Within GGA-PBEsol, orthorhombic tantalum cobalt nickel germanide (Ta2Co2NiGe) (Cmcm) is found to have an E_form of -0.4 eV per atom.

Within r2SCAN meta-GGA, SnSbTe (P3m1) is found to have an E_form of 0.0 eV per atom.

antiperovskite Li3HSe was studied in r2SCAN+rVV10, where its E_form equals -1.0 eV per atom.

Within r2SCAN meta-GGA, Al4Si2C5 (R-3m) is found to have an E_form of -0.2 eV per atom.